{"compound": "CMn6N", "space_group": "R-3", "method": "r2SCAN", "n(Mn 3d) per atom summed over filled states": 5.6, "band center ε_3d − EF of occupied Mn states [eV]": -3.07, "n(C 2p) per atom summed over filled states": 3.7, "band center ε_2p − EF of occupied C states [eV]": -4.70, "n(N 2p) per atom summed over filled states": 4.4, "band center ε_2p − EF of occupied N states [eV]": -6.17}
{"compound": "In2Ni9Y", "space_group": "P4/mbm", "method": "r2SCAN", "n(Y 4d) per atom summed over filled states": 2.3, "band center ε_4d − EF of occupied Y states [eV]": -2.78, "n(Ni 3d) per atom summed over filled states": 8.8, "band center ε_3d − EF of occupied Ni states [eV]": -2.12, "n(In 5s) per atom summed over filled states": 1.2, "band center ε_5s − EF of occupied In states [eV]": -6.80}
{"compound": "C14H16N6O4", "space_group": "P21", "method": "r²SCAN+rVV10", "n(C 2p) per atom summed over filled states": 2.7, "barycentre of the filled part of the C 2p band referenced to the valence band edge Ev [eV]": -4.90, "n(H 1s) per atom summed over filled states": 0.7, "barycentre of the filled part of the H 1s band referenced to the valence band edge Ev [eV]": -5.07, "n(O 2p) per atom summed over filled states": 4.4, "barycentre of the filled part of the O 2p band referenced to the valence band edge Ev [eV]": -3.65}
{"compound": "calcium metatantalate (CaTa2O6)", "space_group": "Pm-3", "method": "r2SCAN", "n(Ta 5d) per atom summed over filled states": 2.3, "barycentre of the filled part of the Ta 5d band referenced to the valence band edge Ev [eV]": -3.75, "n(O 2p) per atom summed over filled states": 5.0, "barycentre of the filled part of the O 2p band referenced to the valence band edge Ev [eV]": -2.31}
{"compound": "Ag2F8RhSr", "space_group": "P2/m", "method": "r2SCAN", "n(Ag 4d) per atom summed over filled states": 9.7, "band center ε_4d − EF of occupied Ag states [eV]": -1.60, "n(Rh 4d) per atom summed over filled states": 6.9, "band center ε_4d − EF of occupied Rh states [eV]": -2.53, "n(F 2p) per atom summed over filled states": 5.6, "band center ε_2p − EF of occupied F states [eV]": -4.17}
{"compound": "La8CuZn2", "space_group": "C2/m", "method": "r2SCAN", "n(Zn 3d) per atom summed over filled states": 9.9, "band center ε_3d − EF of occupied Zn states [eV]": -7.03}
{"compound": "potassium pyrosulfate (K2S2O7)", "space_group": "C2/c", "method": "r2SCAN", "n(K 3p) per atom summed over filled states": 6.0, "barycentre of the filled part of the K 3p band referenced to the valence band edge Ev [eV]": -10.63, "n(S 3p) per atom summed over filled states": 1.3, "barycentre of the filled part of the S 3p band referenced to the valence band edge Ev [eV]": -6.05, "n(O 2p) per atom summed over filled states": 4.9, "barycentre of the filled part of the O 2p band referenced to the valence band edge Ev [eV]": -2.64}
{"compound": "Cu2RhS2Se", "space_group": "C2/m", "method": "r2SCAN", "n(S 3p) per atom summed over filled states": 4.6, "band center ε_3p − EF of occupied S states [eV]": -3.87}
{"compound": "Co3Ni2", "space_group": "P4/mmm", "method": "r2SCAN", "n(Co 3d) per atom summed over filled states": 7.7, "band center ε_3d − EF of occupied Co states [eV]": -2.99, "n(Ni 3d) per atom summed over filled states": 8.8, "band center ε_3d − EF of occupied Ni states [eV]": -2.42}
{"compound": "O12Te3Tl2U", "space_group": "R-3m", "method": "r2SCAN", "n(U 5f) per atom summed over filled states": 2.6, "band center ε_5f − EF of occupied U states [eV]": -2.39, "n(Te 5s) per atom summed over filled states": 0.8, "band center ε_5s − EF of occupied Te states [eV]": -11.18, "n(Te 5p) per atom summed over filled states": 1.2, "band center ε_5p − EF of occupied Te states [eV]": -7.86}
{"compound": "AgF12Rh2", "space_group": "P-1", "method": "r²SCAN+rVV10", "n(Ag 4d) per atom summed over filled states": 9.3, "band center ε_4d − EF of occupied Ag states [eV]": -2.48, "n(Rh 4d) per atom summed over filled states": 6.3, "band center ε_4d − EF of occupied Rh states [eV]": -4.84, "n(F 2p) per atom summed over filled states": 5.4, "band center ε_2p − EF of occupied F states [eV]": -3.67}
{"compound": "AlCuMg3PdY3", "space_group": "P-6", "method": "r2SCAN", "n(Y 4d) per atom summed over filled states": 2.2, "band center ε_4d − EF of occupied Y states [eV]": -1.67, "n(Pd 4d) per atom summed over filled states": 9.3, "band center ε_4d − EF of occupied Pd states [eV]": -3.44, "n(Cu 3d) per atom summed over filled states": 9.8, "band center ε_3d − EF of occupied Cu states [eV]": -3.05}
{"compound": "C26H32N2NiO2S4", "space_group": "P-1", "method": "r²SCAN+rVV10", "n(N 2p) per atom summed over filled states": 3.5, "barycentre of the filled part of the N 2p band referenced to the valence band edge Ev [eV]": -4.18, "n(H 1s) per atom summed over filled states": 0.7, "barycentre of the filled part of the H 1s band referenced to the valence band edge Ev [eV]": -6.04, "n(Ni 3d) per atom summed over filled states": 8.8, "barycentre of the filled part of the Ni 3d band referenced to the valence band edge Ev [eV]": -1.03}
{"compound": "LaPt2Zn4", "space_group": "P42/mnm", "method": "r2SCAN", "n(Zn 3d) per atom summed over filled states": 10, "band center ε_3d − EF of occupied Zn states [eV]": -7.51}
{"compound": "B2Rh5SbSc2", "space_group": "P4/mbm", "method": "r2SCAN", "n(Sb 5s) per atom summed over filled states": 1.5, "band center ε_5s − EF of occupied Sb states [eV]": -11.14, "n(Sb 5p) per atom summed over filled states": 3.3, "band center ε_5p − EF of occupied Sb states [eV]": -5.07}
{"compound": "Ag7As", "space_group": "Fm-3m", "method": "r2SCAN", "n(Ag 4d) per atom summed over filled states": 9.9, "band center ε_4d − EF of occupied Ag states [eV]": -4.77, "n(As 4s) per atom summed over filled states": 1.9, "band center ε_4s − EF of occupied As states [eV]": -10.82, "n(As 4p) per atom summed over filled states": 3.9, "band center ε_4p − EF of occupied As states [eV]": -3.63}
{"compound": "Pr2Ir3Ge5", "space_group": "Ibam", "method": "r2SCAN", "n(Ge 4p) per atom summed over filled states": 2.7, "band center ε_4p − EF of occupied Ge states [eV]": -3.81}
{"compound": "Au5Ca4Mg", "space_group": "P4/mmm", "method": "r2SCAN", "n(Au 5d) per atom summed over filled states": 9.8, "band center ε_5d − EF of occupied Au states [eV]": -4.77}
{"compound": "Br7H18N6Ru2Zn", "space_group": "P21/m", "method": "r²SCAN+rVV10", "n(H 1s) per atom summed over filled states": 0.5, "barycentre of the filled part of the H 1s band referenced to the valence band edge Ev [eV]": -8.20, "n(Br 4p) per atom summed over filled states": 5.5, "barycentre of the filled part of the Br 4p band referenced to the valence band edge Ev [eV]": -2.82}
{"compound": "F3FrH", "space_group": "P21/c", "method": "r2SCAN", "n(H 1s) per atom summed over filled states": 0.3, "barycentre of the filled part of the H 1s band referenced to the valence band edge Ev [eV]": -4.90, "n(F 2p) per atom summed over filled states": 5.5, "barycentre of the filled part of the F 2p band referenced to the valence band edge Ev [eV]": -1.69}
{"compound": "FeSe3U", "space_group": "Cmcm", "method": "r2SCAN", "n(Fe 3d) per atom summed over filled states": 6.4, "barycentre of the filled part of the Fe 3d band referenced to the valence band edge Ev [eV]": -3.21, "n(U 6d) per atom summed over filled states": 2.4, "n(U 5f) per atom summed over filled states": 2.9, "barycentre of the filled part of the U 5f band referenced to the valence band edge Ev [eV]": -0.88, "n(Se 4p) per atom summed over filled states": 4.5}
{"compound": "C2SnTeZr4", "space_group": "P-6m2", "method": "r2SCAN", "n(Zr 4d) per atom summed over filled states": 3.0, "n(Sn 5s) per atom summed over filled states": 1.5, "band center ε_5s − EF of occupied Sn states [eV]": -7.53, "n(Sn 5p) per atom summed over filled states": 2.8, "band center ε_5p − EF of occupied Sn states [eV]": -2.73, "n(C 2p) per atom summed over filled states": 3.3}
{"compound": "La4RhSeTe2", "space_group": "P2/m", "method": "r²SCAN+rVV10", "n(La 5d) per atom summed over filled states": 2.1, "band center ε_5d − EF of occupied La states [eV]": -2.63, "n(La 4f) per atom summed over filled states": 0.2, "band center ε_4f − EF of occupied La states [eV]": -2.27, "n(Rh 4d) per atom summed over filled states": 8.3, "band center ε_4d − EF of occupied Rh states [eV]": -2.44}
{"compound": "C4H10HgS2", "space_group": "C2/c", "method": "r²SCAN+rVV10", "n(Hg 5d) per atom summed over filled states": 9.9, "barycentre of the filled part of the Hg 5d band referenced to the valence band edge Ev [eV]": -6.17, "n(C 2p) per atom summed over filled states": 3.3, "barycentre of the filled part of the C 2p band referenced to the valence band edge Ev [eV]": -5.54, "n(H 1s) per atom summed over filled states": 0.7, "barycentre of the filled part of the H 1s band referenced to the valence band edge Ev [eV]": -5.56}